formula & case & method & remark & result \\
\hline
monoclinic P21/c Hf$_{0.5}$Zr$_{0.5}$O$_2$ co-doped with Al (6.25%) and W (3.12%) on the cation sublattice & zero external stress, random alloy modelled by one Zr$_{15}$Hf$_{14}$Al$_2$WO$_{64}$ SQS & DFT-r2SCAN & not checked against measurements & tr(ε$_∞$)/3 4.69 \\
zincblende SiGe & N on the Si site (N$_{\mathrm{Si}}$), alloy with ordered site occupancy, spin-only moment 1 μ_B at charge state 0, 0 μ_B at charge state -1, higher-energy metastable configuration at charge state -1 & DFT-r2SCAN & the same atoms are lower as another defect; this method missed its lab check & (1−/0) CTL above the VBM 0.59 eV; (1−/0) CTL below the CBM 0.18 eV \\
B3-type GaN with Er at 8.33% cation-site occupancy & zero external stress, random alloy modelled by one Ga$_{44}$Er$_4$N$_{48}$ SQS & DFT (LDA) & not checked against measurements & a-axis lattice parameter 4.512 Å \\
monoclinic (P21/c) ZrO2 with La on 6.25% of the cation sites, compensating vacancies on 1.56% of the O sites and uncompensated vacancies on 1.56% of the O sites & stress-free, one quasi-random Zr30La2O62 cell & DFT-PBEsol & not checked against measurements & E − E_Pca2_1 -24.2 meV per formula unit \\
amorphous InZnO_x (In/Zn = 5/1) & O atom (bonded to 3 In and 1 Zn at 2.03 to 2.36 Å), quenched structure 1, no defects & r²SCAN with semicore states & such values missed their lab check; a learned potential made the glass & C_Q (e²qQ/h) of ¹⁷O 2.14 MHz \\
pyridine adsorbed on chlorinated monoclinic HfO2(-111), with 2.3 terminal Cl and 6.9 bridging Cl per nm² & 0.76 intact molecules per nm² & RPBE-D3//r²SCAN+rVV10 & not checked against measurements & energy of adsorption, negative when adsorption is favorable -0.44 eV \\
bare Mo(110) & reaction Mo(NtBu)2(NMe2)2 → Mo(NtBu)(NMe2)2* + NtBu* (Mo(NtBu)2(NMe2)2 = bis(tert-butylimido)bis(dimethylamido)molybdenum), 1.54 nm² cell & r²SCAN+rVV10 & - & Mo–N separation at the saddle point for the bond that breaks 3.67 Å; minimum possible magnitude of the transition state's imaginary frequency 102 cm-1; zero-point correction to the TS energy referenced to the separated reactants -0.06 eV \\
gas-phase reaction Sc(tBu)3 → ScH(tBu)2 + Me2C=CH2 & - & r²SCAN-D4//PBE0-D3(BJ) & not checked against measurements; the saddle lies below the separated products & ΔH‡ (298 K), one step 65.1 kJ mol⁻¹ \\